Computed values

At the PBEsol ΔSCF on r2SCAN+rVV10 geometries level, a surface C atom (bonded to 3 H, and to C of the adsorbate; 2.0 Å above the adsorbate-free surface's top heavy atom) beside reacted InMe3 (split into C2H6In (on O) and C2H6 (with CH3 from the slab, with no bond to the surface)) on α-cristobalite SiO2(101) with 4.9 OCH3 per nm² (coverage 0.61 per nm²) (remark: its lab check passed, but had no case like this; other products may be lower) shows a core-level C 1s binding energy (from the vacuum level of the adsorbate-free surface, calibrated to one measured line) of 289.83 eV.
According to r2SCAN ΔSCF on r2SCAN+rVV10 geometries, a C atom (in a molecule with no bond to the surface; bonded to 3 H and C; one of 4 alike) of intact adsorbed SiH2(NEt2)2 on β-Si3N4(0001) (6.0 NH2/nm², 6.0 NH/nm²) (adsorbed at a surface density of 0.67 × 10¹⁴ per cm²) (remark: its lab check passed, but had no case like this) has a core-level C 1s binding energy (from the vacuum level of the adsorbate-free surface, calibrated to one measured line) of 289.26 eV.
At the r2SCAN ΔSCF on r2SCAN+rVV10 geometries level, a C atom (in C2H5; bonded to 3 H and C) of the adsorbed product of the step ZnEt* → Zn* + Et* (earlier: ZnEt2 dissociates at its bond to Et) on bare monoclinic ZrO2(-111) (coverage 0.75 per nm²) (remark: its lab check passed, but had no case like this; the product may have lower forms) shows a core-level C 1s binding energy (from the vacuum level of the adsorbate-free surface, calibrated to one measured line) of 289.36 eV.
According to PBEsol ΔSCF on r2SCAN+rVV10 geometries, a C atom (in C9H24HfN3; bonded to 2 H, N and C; one of 3 alike) of the adsorbed product of the step O-H* + Hf(NEtMe)4 → O-Hf(NEtMe)3* + HNEtMe on hydroxylated α-Al2O3(0001), with 5.1 terminal OH and 5.1 bridging OH per nm² (coverage 0.73 per nm²) (remark: its lab check passed, but had no case like this; the product may have lower forms) has a core-level C 1s binding energy (from the vacuum level of the adsorbate-free surface, calibrated to one measured line) of 290.39 eV.
At the r2SCAN ΔSCF on r2SCAN+rVV10 geometries level, a C atom (in C9H21O3Ti; bonded to H, O and 2 C; one of 3 alike) of the adsorbed product of the step O-H* + Ti(OiPr)4 → O-Ti(OiPr)3* + iPrOH on hydroxylated monoclinic HfO2(001), with 7.6 bridging OH per nm² (coverage 0.95 per nm²) (remark: its lab check passed, but had no case like this; the product may have lower forms) shows a core-level C 1s binding energy (from the vacuum level of the adsorbate-free surface, calibrated to one measured line) of 291.43 eV.